Crystal; Space group; Method; Calculated band gap [eV]
CuScTe2; P3m1; DFT-HSE06; 0.83